Calculations on C14H10ClN3S (P-1) with r²SCAN+rVV10 shifted to the HSE06 gap yield a refractive index (589 nm, 43° from c) of 1.68, a n(589 nm) at 28° from the b axis of 1.92 and a refractive index at 589 nm in a direction 28° from the a axis of 2.01.
With r2SCAN, we obtain for orthorhombic ScNbCo<sub>2</sub>Sb<sub>2</sub> (#31) a stiffness coefficient c<sub>11</sub> of 253 GPa, a stiffness coefficient c<sub>12</sub> of 101 GPa, a stiffness coefficient c<sub>13</sub> of 73.9 GPa, a stiffness coefficient c<sub>22</sub> of 248 GPa, a stiffness coefficient c<sub>23</sub> of 74.3 GPa and a stiffness coefficient c<sub>33</sub> of 280 GPa.
With r2SCAN, we obtain for hexagonal YCdIn (#186) a plasma energy ħω_p of 2.23 eV, a Fermi velocity v<sub>F</sub> (rms) of 5.76 ×10⁵ m/s, a product of resistivity and mean free path of 58.3 ×10⁻¹⁶ Ω m², an ω<sub>p</sub>,min of 1.53 eV, a maximum plasma frequency of 2.51 eV and a product of bulk resistivity and mean free path (ρ<sub>0λ</sub>) along the optimal axis of 46.7 ×10⁻¹⁶ Ω m².
With HSE06, we obtain for monoclinic KTlF<sub>2</sub> (#11) a calculated E<sub>gap</sub> of 4.0 eV.